Simulation summary

LAK on r2SCAN geometries run on low-density amorphous InGaZnO₄ (5.24 g/cm³), O atom (of a hydroxyl; neighbours Zn at 2.11 Å (which has 4 O), In at 2.28 Å (6 O), In at 2.37 Å (6 O); H at 0.975 Å; 0.97 Å from the defect) at interstitial H (charge +1; as a hydroxyl; nearest metals Zn at 2.5 Å, Zn at 2.5 Å, In at 2.8 Å, In at 2.8 Å and Ga at 2.9 Å) (remark: such values missed their lab check; a learned potential made the glass; includes a lasting rearrangement of the glass) finished: quadrupole coupling C_Q of ¹⁷O = -6.24 MHz, field-gradient asymmetry η = 0.35